Calculated properties

* a-InGaZnO4 (low density, 5.24 g/cc), O atom (bonded to 1 Ga and 2 Zn; 2.85 Å from the defect) at interstitial H (charge -1; as a hydroxyl; nearest metals Zn at 2.4 Å, Zn at 2.4 Å, Ga at 2.7 Å, In at 3.0 Å and Zn at 3.4 Å): r2SCAN (remark: such values missed their lab check; a learned potential made the glass; metals trap two of the electrons, and in HSE06 such forms are almost never as stable as charge +1; includes a lasting rearrangement of the glass) ¹⁷O quadrupole coupling C_Q (eQV_zz/h) 5.34 MHz, η (EFG) 0.48